Calculated properties

Nb2Ti [I4/mmm, #139], point defect Zr_{Ti}, 1 out of 9; hybrid DFT (HSE06) (remark: doubtful: the cell isn't fully relaxed); substitution energy E_sub -0.17 eV
Al5GaN4P2 [P3m1, #156], point defect Va_{N}^× (site 1 of 4), 36-atom supercell; r²SCAN+rVV10 (remark: doubtful); total spin magnetic moment of the cell 0.354 Bohr magnetons; largest atomic spin magnetic moment 0.017 Bohr magnetons